Calculated properties

With DFT (r2SCAN), we obtain for wolframite-type MgWO4 (P2/c) a vibrational free energy at 50 K of 76 meV per atom, a vibrational free energy at 100 K of 75 meV per atom, a vibrational free energy at 200 K of 68 meV per atom, a vibrational free energy at 298 K of 54 meV per atom, a vibrational free energy at 600 K of -23 meV per atom and a vibrational free energy at 1000 K of -179 meV per atom. Calculations on monoclinic CaPtF₅ (C2/c) with DFT (r2SCAN) (remark: without LO-TO splitting) yield a top zone-centre optical mode of 607 cm^-1. With r2SCAN+U, we obtain for Sr2Mn2SnO8 (C2/m) (at 300 K) a κ_ph of 11 W/(m·K), a κ_lat without phonon-isotope scattering of 11 W/(m·K), a lattice thermal conductivity of a polycrystal with 100 nm grains of 6.5 W/(m·K), a lattice contribution to the thermal diffusivity of 4.7 mm²/s, a volumetric heat capacity at constant volume of 2.37 MJ/(m³ K) and a C_v-weighted anharmonic phonon linewidth as % of frequency of 1.1. Calculations on triclinic SrAg₂ScF₈ (P1̄) with DFT (r2SCAN) (remark: has imaginary modes; may be too low, without LO-TO splitting) yield a phonon cutoff frequency of 488 cm^-1. Calculations on D022 VAl3 (I4/mmm) with DFT (r2SCAN) yield a mean on-site force constant Φ_ii of V of 203 N/m and a mean on-site force constant Φ_ii of Al of 149 N/m. With r2SCAN+rVV10, we obtain for orthorhombic Rb₂CoS₂ (Ibam) (at a temperature of 300 K) a 100 × F_cubic/F_harmonic at classical thermal displacements of 26, a % of heat-carrying phonon scattering from 4ph processes of 10 and a tunnelling contribution as a percentage of thermal conductivity of 8. Calculations on hexagonal caesium platinide (P6₃/mmc) with r2SCAN + spin-orbit coupling (remark: The undoped crystal's own electrons and holes change the coefficient by 10 μV/K or more up to 10¹⁸ per cm³ at 900 K, and the second set's often at heavier doping and lower temperature too. Those values hang on the gap, and on giving electrons and holes the same relaxation time. HSE06 gives these bands a gap of 2.17 eV; The holes are so heavy that they may hop rather than move in bands, which the calculation assumes) yield an intrinsic a-axis thermopower at 900 K of -865 μV/K and an intrinsic Seebeck coefficient along the c axis at 900 K of -918 μV/K. With r2SCAN + spin-orbit coupling, we obtain for electrons in Ba4SrO5 (I4/m) a thermopower S with 1e+18 carriers/cm³ at 900 K of -660 μV/K, a thermopower S with 1e+19 carriers/cm³ at 900 K of -462 μV/K, a thermopower S with 1e+20 carriers/cm³ at 900 K of -267 μV/K and a thermopower S with 1e+21 carriers/cm³ at 900 K of -96 μV/K.